Simulation summary

With r²SCAN+rVV10, we obtain for Zr(NMe2)4 adsorbed on fluorinated rutile SnO2(110), with 4.7 terminal F and 4.7 bridging F per nm² (molecular adsorption, coverage 0.78 nm⁻²) (remark: a lower structure may have been missed; at best metastable, as a reacted form is lower in r2SCAN+rVV10) a shortest bond from adsorbate Zr to surface F of 2.14 Å and a largest change in Zr-N bond length on adsorption of 0.255 Å.